DFT results

TaHf₂SSe₅, neutral S antisite on the Se site (SSe) (site 2 of 5) in a sheet, 27-site supercell, all Δμ = 0 relative to the elemental phases by HSE06 hybrid DFT (remark: doubtful: it includes the strain energy of another functional's geometry) -> E_f -0.3 eV
BiAl₂Pd₉ (P4/mmm, no. 123), neutral Pd vacancy defect (VPd) (site 1 of 4), 48-site supercell, all Δμ = 0 relative to the elemental phases by r²SCAN+D3(BJ)-ATM+SOC (remark: doubtful: it includes the strain energy of another functional's geometry) -> E_f 0.7 eV
Pt₃HfMg₂ (P-3m1, no. 164), neutral Pt antisite on the Hf site (PtHf), 36-site supercell, all Δμ = 0 relative to the elemental phases by DFT (PBEsol) -> E_f 1.9 eV
Al₅Ga₂Sb₇ (R3m, no. 160), neutral Ga vacancy defect (VGa) (site 2 of 2), 42-site supercell, all Δμ = 0 relative to the elemental phases by DFT (PBEsol) (remark: doubtful) -> E_f 2.2 eV
Mg3S2Se (Cc), neutral S vacancy (site 2 of 2), 48-atom cell, from the pure elements by HSE06 hybrid DFT -> E_f 4.6 eV
YGe₂TaO₈ (I-4, no. 82), neutral Ge vacancy defect (VGe) (site 2 of 2), 24-site supercell, all Δμ = 0 relative to the elemental phases by WC (remark: doubtful: it includes the strain energy of another functional's geometry) -> E_f 10.9 eV
Cu₂Au₄Sr₃ (C2/m, no. 12), neutral O interstitial (Oᵢ), 27-site supercell, all Δμ = 0 relative to the elemental phases by DFT (PBEsol) -> E_f -2.8 eV
CdPbS₂ (P1, no. 1), neutral S antisite on the Pb site (SPb) (site 3 of 3), 24-site supercell, all Δμ = 0 relative to the elemental phases by PET-OMat-S (machine-learned potential) -> E_f 1.8 eV
ZrRhCuSi2 (I-4m2), neutral Cu vacancy, 25-atom cell, from the pure elements by rMS-RPBEl (remark: doubtful: it includes the strain energy of another functional's geometry) -> E_f 0.9 eV
Al₃In₄P₅Sb₂ (Cm, no. 8), neutral Al vacancy defect (VAl) (site 3 of 3), 42-site supercell, all Δμ = 0 relative to the elemental phases by HSE06 hybrid DFT (remark: doubtful: it includes the strain energy of another functional's geometry) -> E_f 3.7 eV
CoTi₃S₆ (R-3, no. 148), neutral Co antisite on the S site (CoS), 30-site supercell, all Δμ = 0 relative to the elemental phases by DFT (PBEsol) -> E_f 3.8 eV
Mo₃Rb₂As₃ (P-6m2, no. 187), neutral Mo vacancy defect (VMo) (site 2 of 2), 32-site supercell, all Δμ = 0 relative to the elemental phases by DFT (PBEsol) -> E_f 2.2 eV
Pb3Hf2SnO9 (P3m1), neutral Hf vacancy (site 2 of 2), 30-atom cell, from the pure elements by TPSS (remark: doubtful: it includes the strain energy of another functional's geometry) -> E_f 16.2 eV